{"compound": "Ti2IrGe2(101) surface", "space_group": "P4/mnc, No. 128", "system": "thickness t = 9.6 Å", "method": "HSE06 hybrid DFT", "calculated band gap [eV]": 0.00}
{"compound": "ordered BaHf0.5Zr0.5O3", "space_group": "Fm-3m, No. 225", "system": "neutral Hf interstitial, vs. pure elements, 40 atoms/cell", "method": "PET-OMat-S (machine-learned potential)", "formation energy [eV]": 7.63}
{"compound": "antiperovskite Ca3TlN", "system": "neutral Ca interstitial, vs. pure elements, 40 atoms/cell", "method": "PET-OMat-S (machine-learned potential)", "formation energy [eV]": 2.37}
{"compound": "Bi3Sb3S4Te5", "space_group": "P1, No. 1", "system": "2D sheet, 1L nanosheet", "method": "DFT-LDA", "hole mass (harmonic mean over directions) [m_e]": 0.330}
{"compound": "Ba3In2Ge4(110) surface", "space_group": "C2/m, No. 12", "system": "thickness t = 8.4 Å", "method": "DFT (PBEsol)", "density of states within about 0.2 eV of the Fermi level [states/eV per atom]": 0.496}
{"compound": "Rb2Sb2SSe3", "space_group": "P1", "system": "P substituting for Se (site 1 of 3), 1 in 12", "method": "DFT (PBEsol)", "substitution energy [eV]": 1.95}
{"compound": "Heusler CeAg2In", "system": "Pb dopant on an In site, site fraction 1/8", "method": "r2SCAN meta-GGA", "remark": "doubtful: the cells may be in different spin or electronic states, so their differences needn't come from the stated change", "density of states within about 0.4 eV of the Fermi level [states/eV per atom]": 0.981, "spin polarisation near the Fermi level [%]": 63.87, "net spin moment of the cell [μB]": 7.712, "largest spin moment on one atom [μB]": 0.912}
{"compound": "Pb3SnS4", "space_group": "Cmmm", "system": "In substituting for Pb (site 2 of 2), 1 in 12", "method": "DFT-LDA", "substitution energy [eV]": 0.33}